Simulation summary

We ran rev-vdW-DF2 on the reaction Mo(CH2CCH2)Cp(CO)2* → MoCp(CO)2* + CH2CCH2* on Mo(111) and found that its Mo-C distance in the transition state (breaking bond) is 2.79 Å, its magnitude of the transition state's imaginary frequency (rigid slab) is 126 cm-1, its net Bader charge on the adsorbate in the transition state is -2.77 e and its zero-point correction to the forward barrier is -0.05 eV.